Simulation summary

Formula, Symmetry, System, Functional, Remark, Result
Ti7Al2O15, C2/m, neutral point defect V_O, r2SCAN, -, net magnetic moment of the vacancy supercell relative to the pristine supercell 1.14 μ_B
dhcp La, P63/mmc, NSP calculation, r²SCAN+rVV10, -, heat of formation 0.00 eV atom⁻¹
ZnCu2GeTe2S2, C2, -, HSE06, -, calculated smallest valence-to-conduction band separation at the same k-point 1.10 eV; calculated band gap in the presence of spin-orbit coupling 1.00 eV; ρ 5.31 g/cm^3; formation energy ΔE_cp relative to the most competing phases 46 meV per atom
ordered Hg0.5Cd0.5Te, P-4m2, -, HSEsol, -, volume per atom 33.9 Å³/atom
AuDyGe, P63mc, (10-13) surface, r2SCAN, -, surface energy σ 1.28 J/m2
Sc3PtCu2, P-3m1, -, r2SCAN, -, spin polarization of the current (negative for minority spin) 0.00 %; minimum plasma frequency over all directions 4.24 eV; maximum plasma frequency over all directions 4.29 eV; ρλ product 13.6 10⁻¹⁶ Ω m²; ρ_0λ along the optimal transport axis 13.5 10⁻¹⁶ Ω m²; ρλ along the worst axis 13.8 10⁻¹⁶ Ω m²
In2ZnCu2S5, C2221, -, r²SCAN+rVV10, -, donor level depth E_C − E_D (hydrogenic model) 15.0 meV; donor Bohr radius 45.3 angstrom; total (electronic + ionic) dielectric constant ε_0 for screening of a point charge 10.6
ordered Ga0.5Al0.5Sb, R3m, "temperature: 300, carriers: holes, doping: 19", r²SCAN's bands with HSE06+D3's correction to the gap (with spin-orbit coupling), -, calculated band gap in the presence of spin-orbit coupling 1.00 eV
Zn3Ni4Fe, P4/mmm, (001) surface, r2SCAN, "on the Ni side of (001), S next to Ni, H to Fe and Ni", "E_FS(H2S dissociation, adjacent fragments, r²SCAN) -2.38 eV"
HgSbAs, P3m1, (01-12) surface, r²SCAN+rVV10, -, surface energy σ 0.43 J/m2
Sn2CuCoSc2, P3m1, -, r2SCAN, -, K_0 88 GPa
TbCoC, P42/mmc, -, r2SCAN, 4f moments left out, maximum local magnetic moment 1.35 μ_B; magnetization 0.00 T; absolute value of the spin polarization at E_F 0.00 %; energetic preference for ferromagnetism over the lowest-lying alternative ordering -69 meV per magnetic atom
InBiTe, Pnma, (001) surface, band alignment in G0W0 (on r²SCAN's bands), -, "G0W0 ionization potential 5.46 eV; electron affinity χ at the G_0W_0 level 4.89 eV; VBO relative to Si (G_0W_0, lowest-energy facet, positive for a VBM below that of Si) -0.47 eV; G0W0 min(CBO, VBO) vs. Si -0.47 eV; G₀W₀ quasiparticle conduction-band discontinuity at the lowest-energy face with respect to Si -0.27 eV"
Hf2TiO6, P42/mnm, -, "a search for hops corrected in HSE06 (with a learned potential, which alone relaxed some or all structures)", -, HSE06-calculated migration energy E_m of Cu_i along the easiest route 0.406 eV
WAl24B7N32, P1, -, r2SCAN, the magnetic order is undecided, maximum local magnetic moment 0.47 μ_B; magnetization 0.02 T; energetic preference for ferromagnetism over the lowest-lying alternative ordering 0.0 meV per magnetic atom
D024 Ni3Ti, -, (0001) surface, RPBE, -, DFT-RPBE adsorption energy E_ad of molecularly adsorbed N2 -0.23 eV